Computed values

Compound & Symmetry & Case & Theory & Remark & Transverse orbital magnetoresistance Δρ/ρ (averaged over three axes, with field times mean free path at 100 T nm) [%] & Transverse orbital magnetoresistance Δρ/ρ (averaged over three axes, with field times mean free path at 1000 T nm) [%] & Longitudinal orbital magnetoresistance Δρ/ρ (averaged over three axes, with field times mean free path at 100 T nm) [%] & Longitudinal orbital magnetoresistance Δρ/ρ (averaged over three axes, with field times mean free path at 1000 T nm) [%] \\
\hline
tetragonal La$_{2}$Rh$_{2}$Cd & P4/mbm & r2SCAN-relaxed structure & PBEsol + Boltzmann transport with a constant mean free path & not checked against measurements & 2.5 & 50 & 0.98 & 19 \\
monoclinic HfPdGe & P2$_{1}$/m & r2SCAN cell and atomic positions, with c > a > b & HSE06 + Boltzmann transport with a constant mean free path & not checked against measurements & 3.0 & 85 & 1.8 & 31 \\
Pt5InAs & P4/mmm & r2SCAN structure & r²SCAN+SOC + Boltzmann transport with a constant mean free path & not checked against measurements & 1.1 & 44 & 0.32 & 13 \\
rhombohedral Pt$_{2}$Te$_{3}$ & R-3m & r2SCAN-relaxed structure & HSE06 + Boltzmann transport with a constant mean free path & not checked against measurements; without dispersion, so weakly bound layers or chains may lie too far apart & 2.0 & 71 & 2.5 & 59 \\
orthorhombic LaNiSn & Pnma & crystal structure from r²SCAN, cell edges b, c, a in order of increasing length & HSE06 + Boltzmann transport with a constant mean free path & not checked against measurements & 2.3 & 55 & 1.4 & 23 \\
rhombohedral Ca$_{3}$Au$_{4}$ & R-3 & r2SCAN-relaxed structure & PBEsol + Boltzmann transport with a constant mean free path & not checked against measurements & 4.4 & 94 & 2.3 & 38 \\
orthorhombic Ta$_{5}$B$_{6}$ & Cmmm & r²SCAN geometry, a < c < b setting & r²SCAN + Boltzmann transport with a constant mean free path & not checked against measurements & 2.0 & 52 & 0.73 & 14 \\
tetragonal BaAg$_{2}$Ge$_{2}$ & I4/mmm & r2SCAN-relaxed structure & r²SCAN + Boltzmann transport with a constant mean free path & not checked against measurements & 0.68 & 25 & 0.28 & 10 \\